Calculated properties

At the r2SCAN meta-GGA level, K₆PbF₈ [R3̄] shows a Bader partial charge averaged over K sites of 0.88 e, a Bader partial charge averaged over Pb sites of 1.53 e and a Bader partial charge averaged over F sites of -0.85 e. At the r²SCAN+rVV10 level, KNpTe₂ [R3̄m] shows a Bader partial charge averaged over K sites of 0.79 e, a Bader partial charge averaged over Np sites of 1.68 e and a Bader partial charge averaged over Te sites of -1.24 e. At the r²SCAN+rVV10 level, In₂GaI₅ [Cm] shows a Bader partial charge averaged over In sites of 0.64 e, a Bader partial charge averaged over Ga sites of 1.04 e and a Bader partial charge averaged over I sites of -0.46 e. At the r2SCAN meta-GGA level, BaSr2 [I4/mmm] shows a Bader partial charge averaged over Ba sites of 0.42 e and a Bader partial charge averaged over Sr sites of -0.21 e. According to r²SCAN+rVV10, C₁₄H₂₂N₈O₁₂ [P1̄] has a Bader partial charge averaged over C sites of 0.23 e, a Bader partial charge averaged over H sites of 0.24 e, a Bader partial charge averaged over O sites of -0.58 e and a Bader partial charge averaged over N sites of -0.18 e. At the r2SCAN meta-GGA level, Ti₃CuZn₂ [P4/mmm] shows a Bader partial charge averaged over Ti sites of 1.05 e, a Bader partial charge averaged over Cu sites of -1.15 e and a Bader partial charge averaged over Zn sites of -1.00 e. According to r²SCAN+rVV10, LaZnInSe₃ [P2₁/m] has a Bader partial charge averaged over La sites of 1.82 e, a Bader partial charge averaged over Zn sites of 0.81 e, a Bader partial charge averaged over In sites of 0.62 e and a Bader partial charge averaged over Se sites of -1.08 e. According to r2SCAN meta-GGA, CePuMg₂Hg₄ [R3̄m] has a Bader partial charge averaged over Ce sites of 1.43 e, a Bader partial charge averaged over Pu sites of 1.27 e, a Bader partial charge averaged over Mg sites of 1.44 e and a Bader partial charge averaged over Hg sites of -1.40 e. According to r2SCAN meta-GGA, Pd₃CuAg₂ [P3̄m1] has a Bader partial charge averaged over Pd sites of -0.16 e, a Bader partial charge averaged over Cu sites of 0.25 e and a Bader partial charge averaged over Ag sites of 0.12 e. According to r²SCAN+U, ZnFe₂F₆ [P4₂/mnm] has a Bader partial charge averaged over Zn sites of 1.53 e, a Bader partial charge averaged over Fe sites of 1.61 e and a Bader partial charge averaged over F sites of -0.79 e. At the r²SCAN+rVV10 level, HS₂IO₈ [P2₁/c] shows a Bader partial charge averaged over H sites of 0.68 e, a Bader partial charge averaged over S sites of 3.99 e, a Bader partial charge averaged over I sites of 1.77 e and a Bader partial charge averaged over O sites of -1.30 e. According to r²SCAN+rVV10, C₅H₆N₄OS [C2/c] has a Bader partial charge averaged over C sites of 0.79 e, a Bader partial charge averaged over H sites of 0.44 e, a Bader partial charge averaged over O sites of -1.25 e, a Bader partial charge averaged over N sites of -1.33 e and a Bader partial charge averaged over S sites of -0.04 e. At the r2SCAN meta-GGA level, Ta2MoAu [P4/mmm] shows a Bader partial charge averaged over Ta sites of 0.93 e, a Bader partial charge averaged over Mo sites of -0.47 e and a Bader partial charge averaged over Au sites of -1.39 e. At the r2SCAN meta-GGA level, PdV3O9 [C2/c] shows a Bader partial charge averaged over Pd sites of 1.52 e, a Bader partial charge averaged over V sites of 2.29 e and a Bader partial charge averaged over O sites of -0.93 e. At the r²SCAN+rVV10 level, C₁₀H₁₆ClN [P2₁] shows a Bader partial charge averaged over C sites of 0.02 e, a Bader partial charge averaged over H sites of 0.10 e, a Bader partial charge averaged over N sites of -1.13 e and a Bader partial charge averaged over Cl sites of -0.76 e. According to r²SCAN+rVV10, Sn2SeS3 [Cm] has a Bader partial charge averaged over Sn sites of 1.61 e, a Bader partial charge averaged over Se sites of -0.67 e and a Bader partial charge averaged over S sites of -0.85 e.